Within DFT (PBE), the (11-20) surface of Ge3C [P3m1] (3.6 Å film) is found to have an electron affinity χ of 4.23 eV.